TiHfSr₂O₆ (space group I4/m, #87) / DFT-PBE (remark: without LO-TO splitting) / highest Γ-point phonon frequency: 796 cm-1
η-Hf3N2 (space group R-3m) / DFT-r2SCAN / V/N: 13.9 Å3/atom
ZrHf₅N₆ (space group C2/m, #12) / DFT-r2SCAN / average DOS within approximately ±0.4 eV of the Fermi level: 0.281 states/eV per atom
KRbS₃ (space group Cmc2₁, #36), (1 0 0) surface, film 7.4 angstroms in thickness / DFT-r2SCAN / theoretical Eg: 2.00 eV